DFT results

crystal & symmetry & functional & shear modulus μ [GPa] & Young's modulus (Y) [GPa] & transverse contraction ratio & density ρ [g/cc] & K [GPa] & elastic anisotropy index Aᵁ & expt. \\
\hline
Ba2SrMg2In2 & R-3m & r²SCAN & 15.6 & 35.1 & 0.12 & 4.32 & 11.6 & 2.4 & - \\
SrSi$_{23}$ & Pm$\bar{3}$n & r²SCAN & 54.1 & 133 & 0.23 & 2.29 & 83.0 & 0.07 & - \\
La$_{3}$Ag$_{2}$In & P4/mmm & r²SCAN & 17.9 & 48.3 & 0.35 & 7.17 & 52.6 & 1.1 & - \\
ReBe2 & P63/mmc & r²SCAN & 191 & 458 & 0.20 & 11.6 & 255 & 0.00 & density 11.632 g/cm³ (X-ray density) \\
Ag$_{2}$ZnGa & Imm2 & r²SCAN & 36.7 & 97.8 & 0.33 & 8.97 & 96.0 & 0.08 & - \\
Na$_{5}$Sm$_{4}$Si$_{4}$O$_{16}$F & I$\bar{4}$ & r²SCAN & 48.1 & 126 & 0.31 & 4.85 & 109 & 0.10 & - \\
NdBi & Fm-3m & r2SCAN+rVV10 & 34.2 & 85.5 & 0.25 & 8.66 & 57.2 & 1.6 & - \\
PrSF & P4/nmm & r²SCAN & 52.6 & 135 & 0.28 & 5.75 & 105 & 0.14 & density 5.9 g/cm³ (tetragonal PbFCl type, X-ray density) \\
PdAs$_{4}$ & P2$_{1}$/c & r²SCAN & 33.2 & 87.4 & 0.32 & 6.63 & 77.6 & 0.48 & - \\
BaRuIn$_{3}$ & Pm$\bar{3}$m & r²SCAN & 33.0 & 84.9 & 0.29 & 6.94 & 66.0 & 3.3 & - \\
ZrTiCSe & P-3m1 & r²SCAN & 118 & 285 & 0.21 & 6.37 & 163 & 0.08 & - \\
Ti$_{6}$IrPt & Pm$\bar{3}$ & r²SCAN & 58.6 & 158 & 0.35 & 8.86 & 170 & 0.36 & - \\